1. Sc3NaK2Se6 (Cm, No. 8): DFT (LDA) (remark: doubtful) orientationally averaged effective hole mass (harmonic average) 0.419 mₑ
2. Ba2ZrTiN4 (P4mm), +2.4% biaxial strain in the (001) plane: DFT (LDA) (remark: without LO-TO splitting) maximum zone-center phonon frequency (no LO-TO splitting) 793 cm⁻¹
3. beryllium magnesium sulfide (BeMg$_{3}$S$_{4}$) (P$\bar{4}$3m): DFT-PBEsol ε$_{s}$ 7.2
4. lanthanum zirconium scandium germanide (La$_{2}$ZrScGe$_{2}$) (Immm), at 8 GPa: DFT-PBEsol cell volume per atom 22.2 A^3/atom
5. Ca$_{2}$SeH$_{2}$ (I4/mmm): DFT (LDA) heat of formation -1.25 eV atom⁻¹
6. RbSi$_{2}$N$_{2}$I$_{3}$ (Pmmn): HLE17 (remark: doubtful) average DOS within approximately ±0.4 eV of the Fermi level 0.235 states/eV per atom
7. Mg4ZnO5 (I4/mmm), at 3 GPa: PET-OMat-S (machine-learned potential) κ$_{l}$,avg (300 K) 17.65 W/(m K), κ$_{L}$ (⊥ c, 300 K) 20.11 W/(m K), κ$_{l}$,avg (300 K, no isotope scattering) 18.38 W/(m K)
8. Ba2LuO3F (P4/nmm): DFT-PBEsol cell volume per atom 17.6 A^3/atom